Calculated properties

A (110) slab of nickel zirconium germanide (Ni2Zr2Ge3) (Cmcm) (film thickness 7.6 Å) was studied in PBEsol, where its work function Φ equals 3.66 eV.
A (010) slab of Y3GeTe2 (C2/m) (film thickness 19.0 Å) was studied in vdW-DF3-opt1, where its work function Φ equals 3.63 eV.
Within BEEF-vdW, gallium incorporated on the copper sublattice in L10 AuCu (P4/mmm) (site fraction 1/16) is found to have a DOS within ~0.4 eV of E_F of 0.296 states/eV per atom.
Within vdW-DF3-opt1, a (110) slab of intermetallic CaLa2Pd (Pnma) (film thickness 9.0 Å) is found to have a work function Φ of 2.91 eV.
Within r2SCAN, copper incorporated on the magnesium sublattice in ordered Mg0.25Cd0.25Zn0.5Se (I-42m) (site fraction 1/5) is found to have a substitution energy of 3.07 eV.
A (010) slab of rubidium carbide (RbC) (Pnma) (film thickness 4.7 Å) was studied in HSE06, where its theoretical bandgap energy equals 3.05 eV.
Within HSE06, a neutral missing selenium atom (site 2 of 3) in Pb7Se6Te (P-1) (28-atom simulation cell, with respect to the elemental phases) (remark: doubtful: it includes the strain energy of another functional's geometry) is found to have a ΔE_f of 2.40 eV.
Within r2SCAN, a neutral missing arsenic atom (site 4 of 7) in Al6BAs7 (R3m) (56 atoms/cell) (remark: doubtful) is found to have a net magnetic moment of the simulation cell (spin only) of 1 Bohr magnetons.
Within r2SCAN+rVV10, cadmium incorporated on the indium sublattice (site 2 of 4) in ordered In0.75Ga0.25As (Amm2) (site fraction 1/12) is found to have a substitution energy of 0.93 eV.
Within HSE06, a (001)-oriented slab of intermetallic Fe2Pt (about 11 Å thick, with copper in place of the outermost iron) is found to have a theoretical bandgap energy of 0.00 eV.
Tin incorporated on the germanium sublattice in zirconium platinum germanide (ZrPtGe) (P63mc) (site fraction 1/12) was studied in r2SCAN+SOC, where its DOS within ~0.4 eV of E_F equals 0.241 states/eV per atom.
Within PBEsol, a neutral H interstitial in Zr4NbN5 (R-3m) (30-atom cell, from the pure elements) is found to have a ΔE_f of 1.33 eV.
Within r2SCAN, Sn substituting for Ga (next to 8 Ga and 4 La) in LaScGa6 (P4/mmm) (1 in 24) is found to have a DOS within ~0.4 eV of E_F of 0.406 states/eV per atom.
ordered Zn0.75Cd0.25Se2 (R-3) was studied in PBEsol (remark: doubtful), where its direction-averaged optical dielectric constant equals 13.59 and its polarization-averaged long-wavelength refractive index equals 3.686.
Within PET-OMAD-S (machine-learned potential), Li2CdSiTe3Se (Cm) is found to have a G_Hill of 11.76 GPa, an isotropic Young's modulus in the Voigt–Reuss–Hill (VRH) scheme of 31.28 GPa, a highest Γ-point phonon frequency of the simulation cell of 398.9 1/cm, an energy relative to the composition-weighted average of Li2CdSiSe4 and Li2CdSiTe4 in their I-42m forms of 2.895 meV atom⁻¹, a Poisson's ratio (Voigt–Reuss–Hill average) of 0.330 and a v_L (polycrystal) of 3.179 km/s.
Within LDA, ZrHf2SeS5 (Cm) (remark: doubtful) is found to have an electron effective mass of 0.56 m₀.
A neutral H vacancy (site 3 of 3) in CaB2H8 (P42/m) (44-atom cell, from the pure elements) was studied in WC (remark: doubtful: it includes the strain energy of another functional's geometry), where its ΔE_f equals 2.02 eV.
A (100) slab of niobium arsenide (NbAs2) (C2/m) (film thickness 4.1 Å) was studied in LDA, where its work function Φ equals 5.16 eV.
Within DSH, a neutral missing nitrogen atom (next to 2 S) in VS2N3Cl2 (P-1) (32 atoms/cell) is found to have a theoretical widest DOS gap near the Fermi level E_F of 2.268 eV, a theoretical occupied-unoccupied gap of 2.268 eV, a net magnetic moment of the simulation cell (spin only) of 1 Bohr magnetons and a maximum local spin moment of 1.292 Bohr magnetons.
Chlorine incorporated on the oxygen sublattice (site 1 of 3) in rubidium molybdenum oxide (Rb2MoO4) (C2/m) (site fraction 1/16) was studied in r2SCAN, where its net magnetic moment of the simulation cell (spin only) equals 1 Bohr magnetons.
Within r2SCAN+SOC, a (100) slab of intermetallic SrScPt2Zn (I-4m2) (film thickness 4.2 Å) (remark: doubtful) is found to have a DOS within ~0.2 eV of E_F of 0.718 states/eV per atom.
Within HSE06, a neutral magnesium self-interstitial in magnesium lead tin telluride (MgPb2SnTe4) (P2/m) (32 atoms/cell) is found to have a theoretical widest DOS gap near the Fermi level E_F of 0.417 eV and a theoretical occupied-unoccupied gap of 0.000 eV.
The (010) surface of GaAlSSe2 (Cc) (5.7 Å film) was studied in PBEsol+D3(BJ), where its EA equals 4.05 eV.
Within PET-MAD-S 1.6 (machine-learned potential), the (10-11) surface of V4Pt (R-3m) (3.5 Å film) is found to have an E_surf of 2.69 J/m².